First-principles data

Crystal  Case  Functional  Remark  Result
reactant complex of the gas-phase abstraction Pt(MeCp)(CH3)3 + NH2 → Pt(MeCp)(CH2)(CH3)2 + NH3  doublet state  ωB97X-D3(BJ)  -  interatomic distance R(C-H) for the bond cleaved during the reaction 1.10 Å; C–H Mayer BO (bond cleaved in the reaction) 0.95; separation of the nitrogen and hydrogen atoms between which the reaction forms a bond 2.74 Å; N-H Mayer bond order (bond formed by the reaction) 0.00
the reactant complex of the gas-phase abstraction Rh(C2H4)2(acac) + H → Rh(CH3C(O)CHC(CH2)O)(C2H4)2 + H2  doublet; acac: acetylacetonate  ωB97X-D3(BJ)  -  interatomic distance R(C-H) for the bond cleaved during the reaction 1.10 Å; C–H Mayer BO (bond cleaved in the reaction) 0.96; hydrogen–hydrogen distance for the bond formed by the reaction 4.45 Å; H–H Mayer bond order (bond formed in the reaction) 0.00
reactant complex of the gas-phase abstraction Ru(CH2CHCHCH2)(PhEt) + H → Ru(cyclo[C(CHCH3)CHCHCHCHCH])(CH2CHCHCH2) + H2  doublet; PhEt: ethylbenzene  ωB97X-D3(BJ)  -  interatomic distance R(C-H) for the bond cleaved during the reaction 1.10 Å; C–H Mayer BO (bond cleaved in the reaction) 0.94; hydrogen–hydrogen distance for the bond formed by the reaction 4.15 Å; H–H Mayer bond order (bond formed in the reaction) 0.00
gas-phase abstraction Cu(iPr-amd) + CH3 → Cu(CH3CH(CH3)NC(CH3)NC(CH3)CH3) + CH4  iPr-amd: N,N'-diisopropylacetamidinate  ωB97X-D3(BJ)  -  d(C-H) for the reacting bond of reactant 1 1.11 Å; MBO(C–H) for the reacting bond in the first reactant 0.90; Hirshfeld charge of Cu in the first reactant 0.36 e; Hirshfeld partial charge on C at the reaction center of the first reactant -0.01 e
gaseous CHCl⁻  doublet, anion of: chloromethylene  ωB97X-D3(BJ)  -  C–H distance 1.119 Å; C–Cl distance 1.891 Å; Cl-C-H bond angle 97 °
gas-phase abstraction Mo((CH3)3CN)2(N(CH3)2)2 + H → Mo(CH3C(CH2)(CH3)N)((CH3)3CN)(N(CH3)2)2 + H2  -  ωB97X-D3(BJ)  -  d(C-H) for the reacting bond of reactant 1 1.10 Å; MBO(C–H) for the reacting bond in the first reactant 0.97; Hirshfeld charge of Mo in the first reactant 0.76 e; Hirshfeld partial charge on C at the reaction center of the first reactant -0.12 e
transition state of the gas-phase reaction Si(CH3)3(NHSi(CH3)3) + Si(O)(OSiH3)3 → Si(CH2)(CH3)2(NHSi(CH3)3) + Si(OH)(OSiH3)3  doublet path; second reactant: a molecular model of a non-bridging oxygen, which is an Si-O radical; surface modeled: silica  ωB97X-D3(BJ)  -  breaking carbon–hydrogen bond distance 1.16 Å; MBO(C–H) for the breaking bond 0.76; forming O–H bond length 1.50 Å; Mayer bond order of the incipient O···H bond 0.18
gaseous CH3⁻  singlet, anion of: methyl radical  ωB97X-D3(BJ)  -  central atom–ligand distance d(C–H) 1.104 Å; H–C–H angle 108 °
gas-phase oxidative addition of CH4 to Ru(CO)3 to form RuH(CH3)(CO)3  -  ωB97X-D3(BJ)  -  C–H distance in the product (broken bond) 2.77 Å; MBO of the broken C–H bond in the product 0.00; r(Ru–C) for the bond formed in the product 2.13 Å; Mayer bond order between the newly bonded Ru and C atoms in the product 0.80; r(Ru–H) for the bond formed in the product 1.54 Å; Mayer bond order between the newly bonded Ru and H atoms in the product 0.90
transition state of the gas-phase abstraction Ta((CH3)3CN)(N(CH3)2)3 + H → Ta((CH3)3CN)(CH3NCH2)(N(CH3)2)2 + H2  doublet PES  ωB97X-D3(BJ)  -  breaking carbon–hydrogen bond distance 1.26 Å; MBO(C–H) for the breaking bond 0.62; d(H–H) of the forming bond 1.07 Å; Mayer bond-order index for the developing H-H bond 0.34
the gas-phase abstraction Co(acac)2 + H → Co(CH3C(O)CHC(CH2)O)(acac) + H2  acac: acetylacetonate  ωB97X-D3(BJ)  -  d(C-H) for the reacting bond of reactant 1 1.10 Å; MBO(C–H) for the reacting bond in the first reactant 0.95; Hirshfeld charge of Co in the first reactant 0.43 e; Hirshfeld partial charge on C at the reaction center of the first reactant -0.12 e
the gas-phase oxidative addition CoCp(CO) + CH4 → CoH(CH3)Cp(CO)  -  ωB97X-D3(BJ)  a species has a lower, rearranged form; a species is a high-lying singlet, not what would really form  C–H distance in the product (broken bond) 2.28 Å; MBO of the broken C–H bond in the product 0.05; r(Co–C) for the bond formed in the product 1.97 Å; Mayer bond order between the newly bonded Co and C atoms in the product 0.95; r(Co–H) for the bond formed in the product 1.44 Å; Mayer bond order between the newly bonded Co and H atoms in the product 0.81
reactant complex of the gas-phase abstraction Ni(tmeda)Cl2 + CH3 → Ni(CH3N(CH2)CH2CH2N(CH3)CH3)Cl2 + CH4  doublet; tmeda: tetramethylethylenediamine  ωB97X-D3(BJ)  spin-contaminated  interatomic distance R(C-H) for the bond cleaved during the reaction 1.10 Å; C–H Mayer BO (bond cleaved in the reaction) 0.95; separation of the carbon and hydrogen atoms between which the reaction forms a bond 2.82 Å; C-H Mayer bond order (bond formed by the reaction) 0.00
gas-phase abstraction Ru(cymene)(tmm) + OH → Ru(cyclo[C(CH(CH3)2)CHCHC(CH2)CHCH])(tmm) + H2O  cymene: p-cymene, tmm: trimethylenemethane  ωB97X-D3(BJ)  -  d(C-H) for the reacting bond of reactant 1 1.10 Å; MBO(C–H) for the reacting bond in the first reactant 0.96; Hirshfeld charge of Ru in the first reactant 0.34 e; Hirshfeld partial charge on C at the reaction center of the first reactant -0.10 e
the transition state of the gas-phase oxidative addition MoCp(CO)(NO) + CH4 → MoH(CH3)Cp(CO)(NO)  singlet path, step 2 of 2  ωB97X-D3(BJ)  -  interatomic distance R(C-H) for the bond cleaved during the reaction 1.58 Å; C–H Mayer BO (bond cleaved in the reaction) 0.28; separation of the molybdenum and carbon atoms between which the reaction forms a bond 2.27 Å; Mo-C Mayer bond order (bond formed by the reaction) 0.77; separation of the molybdenum and hydrogen atoms between which the reaction forms a bond 1.69 Å; Mo-H Mayer bond order (bond formed by the reaction) 0.58
reactant complex of the gas-phase abstraction Cu(iPr-amd) + Cl → Cu(CH3CH(CH3)NC(CH3)NC(CH3)CH3) + HCl  doublet; iPr-amd: N,N'-diisopropylacetamidinate  ωB97X-D3(BJ)  -  interatomic distance R(C-H) for the bond cleaved during the reaction 1.11 Å; C–H Mayer BO (bond cleaved in the reaction) 0.90; separation of the chlorine and hydrogen atoms between which the reaction forms a bond 5.56 Å; Cl-H Mayer bond order (bond formed by the reaction) 0.00